baddeleyite-type HfO2, F_{O}-H_{i} associate, on the O site with 3 Hf neighbours at a mean 2.08 Å, net spin 1 μB at charge +1 and 0 μB at charge 0, in a metastable form at charge +1
functional: DD-r²SCAN
remark: one charge is never the lowest (negative U); one vibration describes it poorly; the host also self-traps holes; such barriers missed their lab check, and real ones can be far lower
classical capture barrier from the configuration-coordinate curves (hole capture at charge 0): 0.27 eV
Marcus capture barrier (hole capture at charge 0): 0.05 eV